Simulation summary

According to MACE-MPA-0 (machine-learned potential), AuSbS2 (space group C2/m, monoclinic) (at 4 GPa) (remark: doubtful) has a volume of 20.0 Å³/atom.
According to HSE06, MgCd3Zn4O8 (space group Cm) has a calculated band gap of 2.04 eV.